Calculated properties

Compound, Space group, Functional, Enthalpy of mixing ΔH_mix from the Fm-3m end members ScN and AlN [meV atom⁻¹]
ordered Sc0.75Al0.25N, Pm-3m, r²SCAN+rVV10, 145.7